Q: What does r²SCAN give for a neutral Ca vacancy in Ca2NiAgC [P4/mmm] (30-atom cell)?
A: The density of states N(E) averaged over approximately EF ± 0.4 eV is 0.348 states/eV per atom.

Task: estimate the optB88-vdW result for Ni5AsTe2 [I4/mmm] (remark: doubtful: it includes the strain energy of another functional's geometry).
Answer: E_f -0.06 eV atom⁻¹

Q: What does PBEsol give for La2YNi [P4mm]?
A: The stiffness matrix element C13 is 27.80 GPa, the stiffness matrix element C33 is 39.37 GPa, the stiffness matrix element C44 is 18.25 GPa, the ν_VRH is 0.303, the vL (polycrystal) is 3.070 km/s and the polycrystalline shear wave velocity is 1.632 km/s.

Task: estimate the r2SCAN+rVV10 result for monoclinic HfTaSeS3 [Pm].
Answer: density of states N(E) averaged over approximately EF ± 0.4 eV 0.357 states/eV per atom

Q: What does HSE06 give for Te substituting for Cu (TeCu) in tetragonal copper(II) oxide [P42/mmc] (1-in-16 replacement)?
A: The ΔE_sub is 0.53 eV.

Q: What does mBEEF give for the neutral Ni vacancy (VNi) (next to 8 Mo and 4 W) in tetragonal ordered W1.5Mo1.5Ni [P4mm] (32-atom supercell, elemental reference states) (remark: doubtful: it includes the strain energy of another functional's geometry)?
A: The formation energy is 3.04 eV.

Q: What does r2SCAN+D3(BJ) give for the (100) facet of tetragonal Cs4RuO4 [I4/m] (12.8 Å thick film) (remark: not the ground state; doubtful: it includes the strain energy of another functional's geometry)?
A: The surface energy γ is 0.48 J/m².

Task: estimate the DD-RSH-CAM result for a neutral H interstitial (H_{i}) in monoclinic MnGe2Cl6 [C2/m] (27 atoms per supercell).
Answer: computed maximum gap around the Fermi energy 4.526 eV, computed highest occupied to lowest unoccupied eigenvalue gap 4.526 eV, total magnetization of the cell 14 Bohr magnetons and largest local magnetic moment (spin contribution) 4.659 Bohr magnetons

Task: estimate the PET-OMat-S (machine-learned potential) result for BaSrIr2Rh4In8 [P2/m].
Answer: E_f -0.30 eV atom⁻¹

Task: estimate the PBEsol result for the neutral Cd vacancy (VCd) (site 2 of 2) in rhombohedral Mg2Cd2Zn3O7 [R3m] (42-atom supercell, elemental reference states).
Answer: formation energy 4.55 eV

Q: What does LDA give for a thin (100)-oriented layer of Ca3Mg2Al7 (film thickness ~14 Å, plane indexed on the ordered lattice, Cd replacing the outermost Al atoms) (remark: doubtful: a label or description may not fit the structure that was computed)?
A: The density of states N(E) averaged over approximately EF ± 0.2 eV is 0.478 states/eV per atom.

Task: estimate the GAM result for Hf substituting for Sr in Sr2Cu4GeAs3 [C222] (1 in 6) (remark: doubtful: it includes the strain energy of another functional's geometry).
Answer: ΔE_sub 1.55 eV

Q: What does PBEsol give for Ti substituting for Hf (TiHf) in tetragonal Hf2Pt9Zn [P4/mmm] (1-in-8 replacement)?
A: The density of states N(E) averaged over approximately EF ± 0.4 eV is 0.503 states/eV per atom.

Q: What does r²SCAN give for the neutral Ag vacancy (VAg) (site 2 of 2) in rhombohedral Ag2TlBiCl6 [R3] (30 atoms per supercell)?
A: The average outward movement of the atoms coordinating the defect site is 0.183 angstrom and the maximum atomic displacement in the host lattice is 0.222 angstrom.

Q: What does PBEsol give for the (110) facet of cubic Cs2SiH6 [Fm-3m] (8.9 Å thick film)?
A: The surface energy γ is 0.19 J/m².

Q: What does HSE06 give for La substituting for Ba (LaBa) (site 2 of 2) in 9R-barium ruthenate (1-in-6 replacement)?
A: The density of states N(E) averaged over approximately EF ± 0.4 eV is 0.307 states/eV per atom.

Q: What does r²SCAN give for Pb substituting for Mo (next to 6 Mo and 2 Ta) in TaMo8 [I4/mmm] (1 in 24)?
A: The ΔE_sub is 2.54 eV.

Task: estimate the r2SCAN+D3(BJ) result for As substituting for O in RbLiO [Pnma] (1 in 8).
Answer: total magnetization of the cell 1 Bohr magnetons and largest local magnetic moment (spin contribution) 0.438 Bohr magnetons

Q: What does PBEsol give for neutral S on the Se site (SSe) (site 1 of 2) in a sheet of Hf3S3Se2Te (27 atoms per supercell)?
A: The workfunction is 5.07 eV.

Task: estimate the PBEsol result for hexagonal CaY2Ag6 [P6/mmm].
Answer: volume per atom 21.4 Å³ per atom

Task: estimate the MS1 result for rhombohedral Rb5AgAs2 [R-3m] (remark: doubtful: it includes the strain energy of another functional's geometry).
Answer: E_f -0.35 eV atom⁻¹

Q: What does PET-MAD-S 1.6 (machine-learned potential) give for Cu2GaBSeS3 [Cc]?
A: The arithmetic mean of the Voigt and Reuss shear moduli is 39.06 GPa, the Young's modulus (Voigt–Reuss–Hill average) is 101.3 GPa, the maximum zone-centre phonon frequency ω_max of the modelled cell is 698.2 cm-1, the energy relative to the composition-weighted average of Cu2GaBSe4 and Cu2GaBS4 in their Ama2 forms is 4.738 meV per atom, the ν_VRH is 0.296 and the vL (polycrystal) is 5.385 km/s.

Task: estimate the HSE06 result for hexagonal Ba3Sr3Ca [P63/m] (remark: doubtful: it includes the strain energy of another functional's geometry).
Answer: E_f 0.02 eV atom⁻¹

Q: What does HSEsol give for the (11-20) surface of Hg2ZnSTe2 [P3m1] (8.7 Å film)?
A: The electron affinity χ is 4.15 eV.

Q: What does r²SCAN give for the (110) facet of tetragonal Ba3Mg2 [P4/mmm] (9.1 Å thick film)?
A: The surface energy γ is 0.41 J/m².

Task: estimate the r²SCAN result for Cu substituting for Co (CuCo) (next to 4 Al and 4 Co) in cubic Co3Al [Fm-3m] (1-in-24 replacement).
Answer: ΔE_sub 0.49 eV

Task: estimate the HSE12s result for the (110) facet of orthorhombic Sr3Cu2Ge3 [Cmcm] (7.9 Å thick film) (remark: doubtful: it includes the strain energy of another functional's geometry).
Answer: surface energy γ 0.84 J/m²

Q: What does r²SCAN give for the neutral Al vacancy (VAl) (site 1 of 3) in triclinic Ga3Al3PAs5 [P1] (24-atom supercell, elemental reference states)?
A: The formation energy is 4.57 eV.

Q: What does r2SCAN+rVV10 give for vanadium substituting for Cr (site 1 of 2) in tetragonal AgBiCr2O8 [I-4] (1-in-8 replacement)?
A: The ΔE_sub is -0.89 eV.

Task: estimate the SevenNet-0 (machine-learned potential) result for Mg2TaN3 [C2/c].
Answer: volume per atom 12.6 Å³ per atom

Task: estimate the PBEsol result for the (100) facet of orthorhombic ordered Ga0.4Al0.6As0.6Sb0.4 [Imm2] (4.1 Å thick film).
Answer: ionisation energy 4.92 eV

Q: What does PET-OMat-S (machine-learned potential) give for monoclinic SnGe5Si5C [Cm]?
A: The arithmetic mean of the Voigt and Reuss shear moduli is 45.02 GPa, the Young's modulus (Voigt–Reuss–Hill average) is 111.8 GPa, the maximum zone-centre phonon frequency ω_max of the modelled cell is 515.2 cm-1, the energy relative to the composition-weighted average of Sn6Si5C and Ge6Si5C in their Cm forms is 38.88 meV per atom, the ν_VRH is 0.241 and the empirically estimated Vickers hardness is 6.798 GPa.